DFT results

At the r²SCAN molecular dynamics level, the recoil ejection of O from the surface of Pt(111), with a quarter layer of O in fcc hollows (2×2) (kick along the outward normal to the O atom, which has 3 O-Pt bonds to the surface and is outermost, 1.07 nm² cell at 0 K, one trajectory after a recoil of 4.428 eV) shows a restoring force on O at 7.76 fs of 4.00 eV/Å, a restoring force on O at 18.26 fs of 2.47 eV/Å, a restoring force on O at 34.55 fs of 0.69 eV/Å and a restoring force on O at 55.55 fs of 0.49 eV/Å. At the r²SCAN molecular dynamics level, the recoil ejection of O from the surface of α-cristobalite SiO2 (101), 4.9 OCH3 nm⁻² (single trajectory, O bonded to 2 Si atoms of the slab and 3.31 Å lower than the highest atom, given 12.02 eV of kinetic energy along the outward normal, 1.63 nm² supercell, T = 0 K) shows a restoring force on O at 75.94 fs of 0.12 eV/Å, a restoring force on O at 96.94 fs of 0.07 eV/Å, a restoring force on O at 119.44 fs of 0.03 eV/Å and a restoring force on O at 140.44 fs of 0.03 eV/Å. According to r²SCAN molecular dynamics, the recoil ejection of O from the surface of clean TiN(100) after replacing N with 2 O at 8.4 nm⁻² (single trajectory, O bonded to 3 Ti atoms of the slab and 0.21 Å lower than the highest atom, given 11.51 eV of kinetic energy along the outward normal, 0.71 nm² supercell, T = 0 K) has a restoring force on O at 4.63 fs of 3.24 eV/Å, a restoring force on O at 9.63 fs of 4.97 eV/Å, a restoring force on O at 14.37 fs of 4.96 eV/Å, a restoring force on O at 21.11 fs of 2.85 eV/Å, a restoring force on O at 29.07 fs of 2.00 eV/Å and a restoring force on O at 38.3 fs of 1.50 eV/Å.